## a single Ta adatom at a close-packed step of fcc Co(100)
r2SCAN+rVV10 results
remark: the adatom is metastable, as it's lower once it enters or rearranges the surface
relative energy of the lower-edge step site (terrace = 0): -0.942 eV

## gas-phase reaction Ru(cymene) + Si(OH)4 → RuH(OSi(OH)3)(cymene), second reactant: a molecular model of a silanol, in a model with no Si-H; surface modeled: silica; cymene: p-cymene
ωB97X-D3(BJ) (ωB97X-V for some structures) results
remark: the new group bends back onto the metal, which a surface may not allow
ZPE contribution to the enthalpy of reaction: 8.0 kJ mol⁻¹